DFT results

With rev-vdW-DF2//r²SCAN+rVV10, we obtain for H2O adsorbed on a full inhibitor layer of isopropanol (bound by iPrOH + OH* → C3H7O* + H2O; 5.0 per nm²) on non-crystalline HfO₂ with 6.7 surface OH groups per square nanometer (simulation cell cross-section 1.19 nm²) (remark: r2SCAN+rVV10 missed its lab check on layers' densities and losses; one patch of a glass that a learned potential made) a molecular adsorption energy (negative if bound) of -0.75 eV.